Calculated properties

an O vacancy near the interface of amorphous Al2O3 on ZnO(11-20), 5.3 Å into the amorphous Al2O3 from interface 1, at a site bonded to 3 Al; HISS (remark: one site in one model; one charge is only metastable; includes a wider rearrangement of the stack; not converged with the cell's size; a lower structure may be missing; the same calculation in HSE06 missed its lab check); transition level above valence band of ZnO (+2/+1) 5.19 eV; transition level above valence band of ZnO (+2/0) 4.28 eV